Computed values

Task: estimate the r²SCAN ΔSCF on r²SCAN+rVV10 geometries result for a Ti atom (in Cl3Ti; bonded to 3 Cl, and to 2 O of the surface) of reacted TiCl4 (split into Cl3Ti (on Hf and O) and Cl (on Hf)) on clean m-HfO2(001) (coverage 0.95 per nm²) (remark: not checked against measurements; the surface is metastable, as it has a lower form; other products may be lower; less sure for a transition metal in a compound).
Answer: Ti 2p3/2 BE shift, initial-state part (reference: Ti bonded to 4 Cl in gas-phase TiCl4) -0.41 eV

Q: What does r²SCAN+rVV10 give for Ce-doped m-ZrO2 (P21/c, 12.5% of cation sites) with layer-by-layer dopant filling of adjacent cation planes normal to the polar phase's c axis (stress-free, Zr28Ce4O64 cell)?
A: The mean net Bader charge of Ce is 2.40 e, the mean net Bader charge of Zr is 2.68 e and the mean net Bader charge of O is -1.32 e.

Task: estimate the B2GP-PLYP-D3(BJ)//ωB97X-D3(BJ) result for the dipolar dissociation (DD) channel e⁻ + AlClI → I⁻ + [AlCl]⁺ + e⁻ (gas phase) (remark: not checked against measurements).
Answer: thermodynamic energy threshold E_thr at 0 K 7.84 eV

Q: What does ωB97M-V//ωB97X-D3(BJ) give for gaseous BMe(NMe2) (name: (dimethylamido)(methyl)boron)?
A: The energy of the optimised cation relative to the vertically ionised molecule is -1.32 eV.

Task: estimate the r²SCAN molecular dynamics result for the recoil ejection of SO from the surface of monolayer of MoS2, then modified (added O: 0.7 per nm²) (kick along the outward normal to the group SO as a whole, which has 3 S-Mo bonds to the surface and whose S lies 1.47 Å below the highest atom, 1.40 nm² cell at 0 K, one trajectory after a recoil of 4.398 eV).
Answer: Δz of SO at 14 fs 0.540 Å, Δz of SO at 34.02 fs 1.03 Å, Δz of SO at 91.02 fs 1.52 Å and Δz of SO at 151.01 fs 2.02 Å

Task: estimate the B3LYP-D4/C-PCM with no outer waters result for aqueous [Ge(OH)2(H2O)] (trigonal pyramidal, singlet).
Answer: highest harmonic vibrational frequency 3801 cm⁻¹

Task: estimate the r²SCAN+rVV10 result for the etch step (*Si)2(*SiH)Si(NH2) + HF(g) + HF(g) → (*Si)2(*SiH)SiF + HF(g) + NH3(g) (HF replacing NH2, with a second HF as the proton's relay) on silicon (100)-(2×1) surface whose dimers each carry one NH2 and one H, with NH2 always on the same side of the row (1.18 nm² cell) (remark: its k-points omit Γ, so the gap may be too wide).
Answer: slab valence band maximum (VBM) including surface states, relative to vacuum, before reaction -4.54 eV, E_LUMO (slab, before reaction, vs. vacuum) -3.02 eV, highest occupied orbital energy ε_HOMO of the slab relative to E_vac (post-step, any volatile product removed) -4.74 eV and E_LUMO − E_vac of the slab (after the step, any gaseous product desorbed) -3.20 eV

Q: What does PBEsol give for the Nb_C defect in 3C-SiC (charge +1, Nb relaxed off the site) (remark: from a small supercell, whose images affect the defect strongly)?
A: The Nb–Si distance for the 3 nearest Si atoms among the neighbors of Nb and of its initial site is 2.30 Å, the Nb–Si stretching force constant for the 3 nearest Si atoms among the neighbors of Nb and of its initial site is 16.4 eV/Å², the Nb–C distance for the 3 nearest C atoms among the neighbors of Nb and of its initial site is 2.34 Å, the Nb–C stretching force constant for the 3 nearest C atoms among the neighbors of Nb and of its initial site is 5.7 eV/Å², the interatomic distance between Nb and the 4th nearest of the silicon atoms neighboring it or its starting position is 2.72 Å and the Nb–Si stretching force constant for the 4th nearest Si among the neighbors of Nb and of its initial site is 4.3 eV/Å².

Task: estimate the r²SCAN+rVV10 result for the reaction OH* + H2 → H* + H2O on disordered RuO2 layer on Ru(0001), with 3.8 OH per nm² (a model of ruthenium's native oxide) (1.57 nm² cell) (remark: one patch of a glass that a learned potential made).
Answer: r(Ru–H) for the bond formed, product structure 1.59 Å

Task: estimate the HSE06 result for the Cu_Ti defect in rutile (TiO2) (charge -1, spin 1, about D2h symmetry, nucleus: Ti with 6 O at 1.90 to 1.99 Å, 2.92 Å from the atom with the most spin, mean of 2 alike).
Answer: spin-up minus spin-down electron count in the atom's Voronoi cell -0.008 electrons, integrated s spin density inside the atomic PAW sphere -0.001 electrons and integrated d spin density inside the atomic PAW sphere -0.009 electrons

Q: What does rev-vdW-DF2 give for the reaction H2* + Br* → HBr* + H* on Mo/N-terminated β-Mo2N(001) (remark: not checked against measurements)?
A: The ΔE_rxn (species adsorbed separately) is 1.84 eV.

Q: What does LAK on r²SCAN geometries give for a Zn atom (bonded to 4 O at 1.93 to 1.99 Å) in a-In–Ga–Zn–O with cation ratio In:Ga:Zn = 1:1:4 (defect-free, quenched sample 2) (remark: such values missed their lab check; a learned potential made the glass)?
A: The ⁶⁷Zn quadrupole coupling constant (C_Q) is 10.2 MHz.